Simulation summary

## Sc2PdGa3 [P3m1]
PBEsol results
lowest optical phonon frequency at Γ (imaginary shown as negative): 105.5 cm^-1

## Sn5AlFe4Mn2 [Immm, no. 71]
r2SCAN results
DOS within ~0.4 eV of EF: 0.506 states/eV per atom
DOS spin polarization near EF: -21.68 %
maximum zone-centre phonon frequency ω_max of the modelled cell: 317.0 cm^-1
maximum atom-resolved spin moment: 3.165 μB
mixing enthalpy with respect to Cmmm MnFe2Sn3 and Cmmm MnFe2Al3: 7.119 meV/atom